Simulation summary

When the (100) surface of UAs2 [P4/nmm] (9.8 Å film) is calculated with BEEF-vdW, the N(E) within ~0.2 eV of EF is 1.482 states/eV per atom, the spin polarization near the Fermi level is 81.47 % and the highest spin magnetic moment among all atomic sites is 2.159 Bohr magnetons.

When a (110) film of Ta5W4Ru (about 9 Å thick, with Co for the outermost Ru) is calculated with vdW-DF2, the N(E) within ~0.2 eV of EF is 0.824 states/eV per atom.

When the (11-20) surface of W2RuIr4Cu [P3m1] (5.5 Å film) is calculated with r2SCAN, the N(E) within ~0.2 eV of EF is 1.010 states/eV per atom.

We ran optB88-vdW on the (101) surface plane of YB4 [P4/mbm] (d_slab = 3.5 Å) and found that its N(E) within ~0.2 eV of EF is 0.385 states/eV per atom.

When the (11-20) surface of CaMgAu2 [R-3m] (9.3 Å film) is calculated with LDA, the N(E) within ~0.2 eV of EF is 0.431 states/eV per atom.

We ran WC on the (001) surface of Ta4In [I4/m] (3.5 Å film) (remark: doubtful) and found that its N(E) within ~0.2 eV of EF is 1.020 states/eV per atom.

We ran BEEF-vdW on a film with its surfaces parallel to the (100) planes of Al2GaAuLa (~9 Å thick ({100} of the parent tetragonal lattice), outermost Al replaced by Zn) and found that its N(E) within ~0.2 eV of EF is 0.589 states/eV per atom.

When the (100) surface of TaPd3 [P21/m] (9.5 Å film) is calculated with LDA, the N(E) within ~0.2 eV of EF is 0.632 states/eV per atom.

When the (010) surface plane of Hg2Rb4O [C2/m] (d_slab = 10.6 Å) is calculated with PBEsol, the N(E) within ~0.2 eV of EF is 0.514 states/eV per atom.

We ran LDA on the (001) surface plane of Ga5AuTi6 [Immm] (d_slab = 17.7 Å) and found that its N(E) within ~0.2 eV of EF is 0.965 states/eV per atom.

We ran r2SCAN on the (110) surface of Mn5FeCo4 [P4/mmm] (4.0 Å film) and found that its N(E) within ~0.2 eV of EF is 0.468 states/eV per atom, its spin polarization near the Fermi level is -19.40 % and its highest spin magnetic moment among all atomic sites is 4.111 Bohr magnetons.

We ran PBEsol on Rh4YMgSb2 [R-3m] and found that its N(E) within ~0.2 eV of EF is 0.546 states/eV per atom, its Hill shear modulus is 37.55 GPa, its VRH-averaged elastic modulus E is 102.8 GPa, its second-order elastic constant C11 is 246.1 GPa, its second-order elastic constant C12 is 146.2 GPa and its second-order elastic constant C13 is 102.5 GPa.

When Ru3WSi2 [P4/mmm] is calculated with PBEsol, the N(E) within ~0.2 eV of EF is 0.378 states/eV per atom.

When a (0001) film of CoPd (about 8 Å thick ({111} on the underlying cubic axes), with Pt for the outermost Pd) is calculated with rMS-RPBEl, the N(E) within ~0.2 eV of EF is 0.669 states/eV per atom, the spin polarization near the Fermi level is -48.41 % and the highest spin magnetic moment among all atomic sites is 2.043 Bohr magnetons.

When Ga2V3TaC2 [P3m1] is calculated with BLYP, the N(E) within ~0.2 eV of EF is 0.573 states/eV per atom.

We ran WC on the (0001) surface plane of Ru2Mo [P6_3/mmc] (d_slab = 19.6 Å) and found that its N(E) within ~0.2 eV of EF is 1.033 states/eV per atom.

When the (0001) surface plane of Ni2SnSe3 [P-3m1] (d_slab = 5.1 Å) is calculated with WC, the N(E) within ~0.2 eV of EF is 0.647 states/eV per atom.

When the (100) surface of Sc2Pd2Ag [P4/mbm] (14.7 Å film) is calculated with HSE06 (remark: doubtful), the N(E) within ~0.2 eV of EF is 0.610 states/eV per atom.

We ran r2SCAN+rVV10 on the (10-11) surface plane of Ti [P6/mmm] (d_slab = 11.4 Å) and found that its N(E) within ~0.2 eV of EF is 1.264 states/eV per atom.

When the (10-11) surface plane of AlGa2Ca4 [R-3m] (d_slab = 8.7 Å) is calculated with PBEsol, the N(E) within ~0.2 eV of EF is 1.226 states/eV per atom.

We ran r2SCAN on the (010) surface plane of Al4Cu3Ag2Ti [Cm] (d_slab = 6.2 Å) and found that its N(E) within ~0.2 eV of EF is 0.433 states/eV per atom.

We ran PBEsol on the (11-20) surface plane of AuMn2N [R-3m] (d_slab = 8.6 Å) and found that its N(E) within ~0.2 eV of EF is 0.680 states/eV per atom, its spin polarization near the Fermi level is -19.84 % and its highest spin magnetic moment among all atomic sites is 2.589 Bohr magnetons.

We ran r2SCAN on the (100) surface plane of PtCoSr2O6 [I4/m] (d_slab = 5.2 Å) and found that its N(E) within ~0.2 eV of EF is 0.367 states/eV per atom, its spin polarization near the Fermi level is 27.93 % and its highest spin magnetic moment among all atomic sites is 2.055 Bohr magnetons.

When the (110) surface plane of SnIrRuMg [F-43m] (d_slab = 8.9 Å) is calculated with LDA, the N(E) within ~0.2 eV of EF is 0.761 states/eV per atom.